First-principles data

formula  symmetry  system  theory  density of states within about 0.2 eV of the Fermi level [states/eV per atom]
cubic HfIrCuAl  F-43m, cubic  (110) facet, 11.0 Å film  PBEsol  0.518